We ran GGA-PBEsol on the (11-20) surface of ScInSe2 [R3m] (7.6 Å film) and found that its ionization potential is 4.75 eV.
When BaAuZnIn(11-20) surface [R3m, No. 160] (9.1 Å thick film) is calculated with GGA-PBEsol, the work function is 3.27 eV.
We ran GGA-PBEsol on the (010) facet of brookite (TiO2) (9.2 Å thick film) and found that its computed energy gap is 2.61 eV. In the lab, bulk TiO2 (brookite, Pbca) shows a band gap of 3.2 eV.
We ran GGA-PBEsol on Sc on the Yb site in C15 YbIr2 (substitution level 1/8) and found that its N(E) within ~0.4 eV of EF is 0.773 states/eV per atom.
We ran r²SCAN-L on a neutral vacancy on the Ca sublattice in CaB2NbO6 [R-3, No. 148] (40-atom simulation cell, with respect to the elemental phases) (remark: doubtful: it includes the strain energy of another functional's geometry) and found that its E_f is 3.19 eV.
When CuAgP2Se2 [Pmc21, No. 26] is calculated with WC (remark: doubtful: it includes the strain energy of another functional's geometry), the formation energy is -0.06 eV/atom.
We ran HSE on a neutral vacancy on the Y sublattice in Y3PdAuAgIn3 [P3, No. 143] (27-atom simulation cell, with respect to the elemental phases) (remark: doubtful: it includes the strain energy of another functional's geometry) and found that its E_f is 3.21 eV.
We ran HSEsol on a neutral W-on-Cr antisite defect in Ta4WCr [P4/mmm, No. 123] (24-atom host supercell) and found that its N(E) within ~0.4 eV of EF is 0.832 states/eV per atom.
We ran r²SCAN on Al3InN4 [Amm2] and found that its Voigt–Reuss–Hill shear modulus is 86.63 GPa, its aggregate Young's modulus Y (VRH) is 223.8 GPa, its alloy formation enthalpy from the P42/mnm parent compounds AlN and InN is 79.27 meV per atom, its Poisson's ratio (Voigt–Reuss–Hill average) is 0.292, its Vickers hardness (empirical model) is 13.08 GPa and its vL (polycrystal) is 8.255 km/s.
We ran PET-OMat-S (machine-learned potential) on Ti2Al(100) surface [Pnma, No. 62] (10.2 Å thick film) and found that its surface formation energy is 1.81 J/m^2.
We ran BEEF-vdW on Hf on the Zr site in Zr2FeAl3 [R-3m, No. 166] (substitution level 1/8) and found that its N(E) within ~0.4 eV of EF is 0.924 states/eV per atom, its degree of spin polarisation around EF is -5.39 %, its total spin moment per cell is 6.58 μB and its largest on-site spin moment is 2.014 μB.
When TiNb2Ru3 [P4/mmm, No. 123] is calculated with GGA-PBEsol, the N(E) within ~0.2 eV of EF is 0.957 states/eV per atom.
We ran WC on Ti3V2Al [Cmmm] and found that its formation energy is -0.08 eV/atom.
We ran MS-PBEl on MAX-phase Ti2GaC and found that its N(E) within ~0.4 eV of EF is 0.362 states/eV per atom.
When HfTaC2(110) surface [P4/nmm, No. 129] (9.0 Å thick film) is calculated with GGA-PBEsol, the surface formation energy is 1.75 J/m^2.
When AuO [P21/c, No. 14] is calculated with GGA-PBEsol, the formation energy is -0.06 eV/atom.
We ran HSE on Zn on the Al site in SrNi3Al2 [P6/mmm, No. 191] (substitution level 1/12) and found that its N(E) within ~0.4 eV of EF is 0.280 states/eV per atom.
We ran r²SCAN+D3(BJ)-ATM on Mg4Pd3Au [R-3m, No. 166] and found that its N(E) within ~0.2 eV of EF is 0.317 states/eV per atom.
When the (11-20) surface of Ba2Rh [P-3m1] (11.1 Å film) is calculated with GGA-PBEsol, the N(E) within ~0.2 eV of EF is 0.931 states/eV per atom.
We ran PBEsol+DMFT on As substituting for O (next to 2 Cu) in Ba2CuO3 [Immm] (1 in 15) (remark: doubtful: differences from other cells or methods may come from unequal k-meshes, smearings or other settings) and found that its largest long-lived d-shell local moment in the paramagnetic state is 0.009 μB and its max. instantaneous d moment is 0.449 μB.
When Bi on the Te site (site 3 of 3) in Mg4Zn4S5Te3 [P3m1, No. 156] (substitution level 1/9) is calculated with r²SCAN+D4 (remark: doubtful: the moment doesn't fit the electron count, so bands are partly filled on this k-mesh), the total spin moment per cell is 0.750 μB and the largest on-site spin moment is 0.180 μB.
We ran GGA-PBEsol on ScCrO4 [I41/amd, No. 141] (remark: without LO-TO splitting) and found that its highest optical phonon frequency at Γ is 898 cm^-1.
We ran AM05 on Sr2AgGa [P4/mmm, No. 123] and found that its computed energy gap is 0.00 eV.
When FePt3Ni3 [Cm, No. 8] is calculated with GGA-PBEsol, the N(E) within ~0.4 eV of EF is 1.222 states/eV per atom, the degree of spin polarisation around EF is -48.32 % and the largest on-site spin moment is 2.842 μB.